Calculations on TiO2:In,Cl (rutile, 1 In_Ti + 1 Cl_O in 16 f.u.) (space group Cm, lowest-energy configuration sampled, fully relaxed at zero pressure, a ≤ b in the parent rutile frame) with DFT (PBEsol) (remark: not checked against measurements; the rutile cell can't hold a distortion that may lower it) yield a lattice constant a of 4.645 Å, a lattice constant b of 4.684 Å, a lattice constant c of 2.975 Å, a volume per formula unit of 32.34 Å³ and a largest deviation of a cell angle from 90° of 2.0 degrees.